formula	case	method	d(O_ads–Mo_surf), shortest [angstrom]	d(Mo_ads–O_surf), shortest [angstrom]	h(Mo) of the precursor above the uppermost heavy atom of the unperturbed layer [angstrom]	Bader charge of the adsorbate [e]
Mo(110)-(2×1)-O (0.5 ML, threefold hollow sites)	MoO2Cl2 adsorbed on a full inhibitor layer of (dimethylamino)trimethylsilane (bound by SiMe3(NMe2) → SiC3H9* + C2H6N*; 1.1 per nm²), less one molecule per cell,, 1.82 nm² supercell	r2SCAN+rVV10	2.05	2.04	-1.1	-0.74